compound & symmetry & system & theory & theoretical band gap E$_g$ [eV] \\
\hline
V4Mo & - & (0001) film, about 9 Å thick ({111} on the underlying cubic axes) & r2SCAN & 0.00 \\
CoNi$_2$Al$_4$ & C2/m, #12 & (1 0 0) face, film thickness 8.8 Å & r2SCAN & 0.00 \\